Mo segregated at the fcc Cu Σ5 (310)[001] symmetric tilt GB (replacing Cu, 1.24 solute atoms per nm²) was studied in PBEsol + Landauer transport (remark: the same calculation in r2SCAN missed its lab check on pure metals' clean boundaries; what a magnetic solute adds depends strongly on the functional; the functionals differ on the solute's moment; may not be converged; its magnetic state is unsure), where its RA of the spin-up channel alone equals 0.832 fΩ m² and its spin-resolved specific resistance (spin down) equals 0.832 fΩ m².